DFT results

Ga3Al2As3PSb (space group C2) | GFN1-xTB (tight binding) | energy relative to the composition-weighted average of Ga₃Al₂P₄Sb and Ga₃Al₂As₄Sb in their Imm2 forms -7.228 meV per atom
Cu₃In₂GaSe₆ (space group No. 5), Mn_{Cu} (site 2 of 4), 1 in 6 | HSE06 hybrid DFT (remark: doubtful: it includes the strain energy of another functional's geometry) | ΔE_sub 0.3 eV
Rh₂Ag₃AuZn₆ (space group No. 107) | PET-OMAD-S (machine-learned potential) | arithmetic mean of the Voigt and Reuss shear moduli 41.24 GPa | VRH Young's modulus 111.7 GPa | maximum zone-centre vibrational frequency of the computational cell 239.1 cm⁻¹ | energy relative to the composition-weighted average of RhAu₂Zn₃ and RhAg₂Zn₃ in their P4/mmm forms -6.222 meV per atom | Poisson's ratio (Hill) 0.353 | speed of sound (longitudinal, polycrystalline) 4.126 km/s
Rh₃Pt(100) surface (space group No. 139), 5.7 Å film | BEEF-vdW (remark: doubtful: it includes the strain energy of another functional's geometry) | γ_surf 2.2 J/m^2